Simulation summary

Compound, Space group, Theory, Result
TiNb10Cu, P4/nmm, r2SCAN meta-GGA, total magnetic moment per atom 0.0 μB/atom
Ba2AcAu3Si3, P3m1, "r2SCAN+rVV10, from the Fermi surface", mean free-carrier plasma frequency ω_pl 3.85 eV
Cr2B, Fddd, r2SCAN meta-GGA, Q_LSP (−ε′/ε″) at 633 nm 0.00; spectral reflectance at 633 nm 57 %; reflectance contrast between polarisations at 633 nm 5 points; ratio of the second-largest to the largest principal plasma energy 0.91
AlGe2Br4F3, P-6m2, rev-vdW-DF2, ΔH_f -1.5 eV/atom
InTaS2, P63/mmc, r2SCAN+rVV10, total magnetic moment per atom 0.0 μB/atom
RbCuSc2Se4, Cmcm, r2SCAN+rVV10, total magnetic moment per atom 0.0 μB/atom
TlF, Fm-3m, the Bethe-Salpeter equation (on r2SCAN's bands), Bethe-Salpeter binding energy E_b of the first singlet exciton 0.238 eV; energy offset ΔE of the lowest optically bright exciton from the lowest singlet state 0.000 meV
ScRu2Al2, I4/mmm, DFT (PBEsol), crystal density 6.80 g/cc; electronic DOS g(E_F) 0.49 per eV per atom